According to r²SCAN, a two-dimensional (2D) nanosheet of Hf2TiSe6 has an electron affinity of 5.24 eV.

At the optB88-vdW level, a monoclinic La2CrO6(001) slab in C2/c (slab thickness = 16.0 Å) shows an electron affinity of 3.19 eV.